First-principles data

Compound  Symmetry  System  Theory  Remark  Ionization potential [eV]  measured
YIn2GaN4 (yttrium indium gallium nitride)  Cm  (010) facet, 3.6 Å slab  GGA-PBE  -  4.2  -
zincblende CdS (110) surface  -  18.7 Å slab  GGA-PBE  -  6.0  CdS (phase not stated): ionisation energy 6.7 eV (single crystal, (110) face, 1x1 surface)
BN  Fmm2  sheet, 2 layers  LDA  -  6.0  -
Ga3SbAs2  P3m1  (11-20) surface, 6.3 Å film  PBE+D3(BJ)  -  4.8  -
Hf2ZrS6  C2/m  sheet, 1 layer  PBE+rVV10L  -  6.4  -
Bi6Sb2Se11S  -  sheet  HSE06@PBE  -  6.0  -
Al2SeS  R3m  two-dimensional (2D) nanosheet, 2-layer stack  r²SCAN+D4  -  6.1  -
CdHgSe2 (cadmium mercury selenide)  P3m1  (11-20) facet, 8.8 Å slab  r²SCAN+D4  -  5.9  -
Na2ReIBr5  -  sheet  r²SCAN  -  6.7  -
Sb2Te3  Pnma  sheet, 2 layers  PBE+D3  -  4.8  -
Ga3NAs2 (11-20) surface  P3m1  7.4 Å slab  GGA-PBE  -  5.0  -
Sb4S3Se3  -  two-dimensional (2D) nanosheet  r²SCAN+rVV10  -  5.4  -
RbF (rubidium fluoride)  Fm-3m  (001) facet, 10.9 Å slab  GGA-PBE  -  5.6  -
cubic double perovskite MoCaBa2O6 (110) surface  -  12.0 Å slab  r²SCAN  -  5.1  -
Y2Cl3 (yttrium chloride)  C2/m  (010) facet, 7.7 Å slab  GGA-PBE  -  2.9  -
Mg2ZnO3 (magnesium zinc oxide)  P-3m1  (10-10) facet, 10.4 Å slab  SCAN  -  4.0  -
BAlAsSb (11-20) surface  R3m  7.7 Å slab  r²SCAN  -  5.2  -
MgScGaO4 (magnesium scandium gallium oxide)  R3m  (11-20) facet, 8.2 Å slab  RPBE  -  5.4  -
CsCl-type TlI  Pm-3m  (110) surface, 14.9 Å film  GGA-PBEsol  -  5.4  TlI (Cmcm): ionisation energy 5.6 eV (p-type)
wurtzite BeO (10-10) surface  P6_3mc  9.3 Å slab  GGA-PBEsol  -  7.1  -
Janus PtSSe  P3m1  sheet, 2 layers  LDA  doubtful  4.9  -
Sc2InN3 (scandium indium nitride)  I4/mmm  (110) facet, 4.6 Å slab  GGA-PBE  -  4.0  -
Sn2GeSeTe2  P3m1  (11-20) surface, 8.5 Å film  GGA-PBEsol  -  4.6  -
low quartz (SiO2)  -  (0001) facet, 7.3 Å slab  GGA-PBEsol  -  8.5  SiO2 (amorphous): ionisation energy 9.4 eV